Q: What does transition-state theory on optB88-vdW//r2SCAN+rVV10 (no better than guessing on published processes) give for the initial uptake of bis(cyclopentadienyl)dihydridomolybdenum with no inhibitor on amorphous WO₃ surface (4.1 OH nm⁻²) representing the native oxide on W compared with the amorphous SiO₂ surface (4.1 OH nm⁻²) (precursor supplied at 10 Pa) (remark: r2SCAN+rVV10 missed its lab check on sticking probabilities; first steps on ideal surfaces, not a film's selectivity; one patch of a glass that a learned potential made; the limits are for a further step that takes 1 s or no time; the slab has a lower form; this approach missed its lab check on selectivity; uptake on SiO2 may be too high)?
A: The lower-bound estimate of the decadic logarithm of the uptake-rate ratio of oxidised W to SiO₂ at 150 °C is -3.6, the lower-bound estimate of the decadic logarithm of the uptake-rate ratio of oxidised W to SiO₂ at 250 °C is -1.7, the upper limit of log10 of the uptake rate on oxidized W over that on SiO₂ at 150 °C is 2.9 and the upper limit of log10 of the uptake rate on oxidized W over that on SiO₂ at 250 °C is 0.4.